First-principles data

When a C atom (in C6H17HfN2O; bonded to 3 H and N; one of 2 alike) of the adsorbed product of the step O-Hf(NEtMe)3* + H2O → O-Hf(NEtMe)2(OH)* + HNEtMe (earlier: Hf(NEtMe)4 binds at O-H and loses NEtMe as HNEtMe) on amorphous HfO2 bearing 6.7 OH groups per square nanometer (coverage 0.84 per nm²) is calculated with PBEsol ΔSCF on r2SCAN+rVV10 geometries (remark: not checked against measurements; one small patch, and a learned potential made the glass; the product may have lower forms), the C 1s binding-energy shift relative to gas-phase Hf(NEtMe)4 (C bonded to 3 H and N), averaged over 4 atoms of this kind is -1.16 eV.
We ran r2SCAN on the C_P-Sn_In associate in zincblende InP in F-43m, cubic (charge 0, atom: Sn with 1 C at 2.18 Å and 3 P at 2.57 Å, part of the defect) and found that its ground-state partial charge on tin from Bader analysis is 1.15 e.
We ran r2SCAN+rVV10//rev-vdW-DF2 on the reaction N2H4* → NH2NH* + H* on Ru(0001) precovered with 1.3 dmpd per nm² (1.59 nm² cell, dmpd: 2,4-dimethylpentadienyl) (remark: the same calculation in rev-vdW-DF2 missed its lab check on clean surfaces' barriers; any barrier to entering the layer is left out) and found that its E_TS − E(gas-phase reactant) is -0.71 eV.
When the band of the Hf-O stretch of OH bonded to Hf (the higher in wavenumber of 2 such; one mode per cell) at the reacting site after the step O-HfCl2(OH)* + H2O → O-HfCl(OH)2* + HCl (earlier: HfCl4 binds at O-H and loses Cl as HCl, then H2O replaces the grafted group's Cl with OH, releasing HCl) on α-cristobalite SiO2(101) with 4.9 single silanols per nm² (1.6 nm² cell) is calculated with PBEsol (remark: such values missed their lab check in r2SCAN+rVV10; the product may have lower forms; less sure, as it couples to atoms that were held), the harm. freq. is 710 1/cm.
When an extra Ti atom in OSG (SiCOH) in which one quarter of the bridges are CH2 (Fermi level at mid-gap) is calculated with HSE06 on r2SCAN geometries (remark: not checked against measurements; the glass is a bond-switching model), the most stable charge state is 1 e.
When the ligand transfer F* + TaCl5 → Cl* + TaFCl4, which hands Cl to a top Li atom (originally bonded to 5 F) on LiF(100) (1.18 nm² cell) is calculated with ωB97M-V//r2SCAN+rVV10 (remark: r2SCAN+rVV10 missed its lab check on barriers; a higher saddle may lie on the way; a lower path may exist; the saddle may be that of another motion), the activation barrier relative to the adsorbed state is 0.84 eV, the energy of the TS referenced to the separated reactants is -0.57 eV, the reverse barrier from the adsorbed products is 0.68 eV and the maximum energy climb along the path through desorption, from any state to a later one is 1.34 eV.
We ran r2SCAN on an In atom (bonded to 5 O; to 6 O without the defect; 2.94 Å from the defect) at an O vacancy holding one H (charge -1; as H on metal; the missing O was bonded to 2 In and 2 Ga; nearest metals Ga at 1.6 Å, Ga at 1.7 Å, In at 2.5 Å, In at 2.9 Å and In at 3.5 Å) in non-crystalline In–Ga–Zn oxide with [In]:[Ga]:[Zn] = 3:2:1 (remark: such values missed their lab check, which had only other elements; a learned potential made the glass; metals trap two of the electrons, and in HSE06 such forms are almost never as stable as charge +1; includes a lasting rearrangement of the glass; the sign means little, as η is near 1) and found that its ¹¹⁵In NQCC (C_Q) is -217 MHz and its EFG asymmetry parameter η is 0.97.
We ran rev-vdW-DF2 on the decomposition of chemisorbed or physisorbed SiHCl2 to surface-bound SiHCl and Cl on Si/Ti-terminated Ti5Si3(0001) (remark: this method missed its lab check; the program warned about an electronic state; no saddle was found on the path) and found that its barrier along the proposed path, relative to the adsorbed reactant is 0.41 eV.